First-principles data

Crystal, Symmetry, Theory, Cell length a [angstrom], Cell length b [angstrom], c-axis lattice parameter [angstrom], Density [g/cm3], Average nearest-neighbor distance ⟨dNN⟩ [angstrom], β (conventional cell) [°]
V8CrMo3, C2/m, r2SCAN, 8.741, 6.038, 6.579, 7.573, 2.540, 109.3